Q: What does r2SCAN+U give for Np₅O₁₉Sr₅ (P1)?
A: The shortest Np–O distance is 1.95 Å and the shortest Sr–O distance is 2.46 Å.